First-principles data

r2SCAN gives lanthanum orthotantalate (I4₁/a) a min. optical phonon freq. at Γ (imag. as negative) of 65.93 cm⁻¹.

r2SCAN predicts that calcium gold antimonide (CaAuSb) (P6₃mc) (+2.4% uniaxial strain along [1-100], other dimensions held) has a DOS near EF (about ±0.2 eV) of 0.035 states/eV per atom, an energy relative to the unstrained structure of 5.964 meV per atom and an axial stress under uniaxial loading (tensile positive) of 3.071 GPa.

r2SCAN gives intermetallic WRu₂Ag (Cmcm) a DOS near EF (about ±0.2 eV) of 0.961 states/eV per atom.

rev-vdW-DF2 gives intermetallic MgZr₃ (Pmm2) (remark: doubtful: the average over energy may be far from the value at the Fermi level itself, and can even change the other way) a DOS near EF (about ±0.2 eV) of 1.140 states/eV per atom.

vdW-DF-cx gives rubidium potassium oxide (RbKO) (F4̄3m) a calculated E_gap of 1.87 eV.

PBEsol gives Hf2Zr2CN3 (P4/mmm) a formation enthalpy of -1.70 eV atom⁻¹.

PET-OMat-S (machine-learned potential) gives intermetallic MoMn₂Pt (P4/mmm) a volume per atom of 13.8 Å³/atom.

PBEsol predicts that ordered In₀.₅Ga₀.₅P₀.₅As₀.₅ (Pmc2₁) has a volume per atom of 23.9 Å³/atom.

LDA gives ordered Al₂As₀.₅Sb₀.₅Bi (P2/m) (at 1.5 GPa) a DOS near EF (about ±0.2 eV) of 0.429 states/eV per atom.

r2SCAN gives intermetallic TaCuCo₄ (F4̄3m) a net magnetic moment μ of 0.93 μB per atom.

PBEsol+SOC predicts that intermetallic TiAg₅ (P4/mmm) has a DOS near EF (about ±0.2 eV) of 0.711 states/eV per atom.

HISS+SOC predicts that intermetallic TiTa₂Cr (P4/mmm) has a volume per atom of 16.2 Å³/atom.

MS2 predicts that cobalt aluminum silicide (Co₂Al₂Si) (P3̄m1) has a formation enthalpy of -0.46 eV atom⁻¹.

HSE06+BSE gives Li₅H₄F (R3̄m) a binding energy of the lowest zero-momentum exciton of 0.499 eV, an E_opt (first bright exciton) of 4.217 eV and an index of refraction at 589 nm (excitons included) of 2.091.

TM gives MgTi2O4 (Fd-3m) (+1% biaxial strain in the (110) plane) a volume per atom of 11.0 Å³/atom.

optB88-vdW gives strontium nickel arsenide (SrNi₂As₂) (I4/mmm) (-1.5% biaxial strain in the (100) plane) a min. optical phonon freq. at Γ (imag. as negative) of -80.38 cm⁻¹.

PBEsol predicts that Mg3Zn3GeO8 (C2/m) has a calculated minimum direct band gap of 2.021 eV.

HSE06 gives SrGdO4 (Cm) (remark: doubtful: the cells may be in different spin or electronic states, so their differences needn't come from the stated change) a min. optical phonon freq. at Γ (imag. as negative) of 95.85 cm⁻¹.

RPA@r2SCAN gives TiNi2Pb (Fm-3m) a formation enthalpy of -0.18 eV atom⁻¹.

PET-OMat-S (machine-learned potential) predicts that ordered Cd₀.₅Hg₀.₂₅Zn₀.₂₅S₀.₂₅Te₀.₇₅ (Amm2) has a bulk modulus of 38 GPa.

PBEsol gives intermetallic HfZrPdZn (P4mm) a Debye temperature ΘD from the average sound velocity of 239.1 K.

HSE06 gives MgCdHgMnO₄ (Cm) (remark: not the ground state) a DOS near EF (about ±0.2 eV) of 0.067 states/eV per atom, a spin polarisation near the Fermi level of 77.55 % and a max. atomic spin moment ms of 4.142 Bohr magnetons.

HSE06 predicts that intermetallic Cr₂In (I4/mmm) has a Debye temperature ΘD from the average sound velocity of 491.6 K.

r2SCAN+D4 predicts that cesium rubidium calcium hydride (CsRbCaH₄) (I4mm) has an εs of 8.2.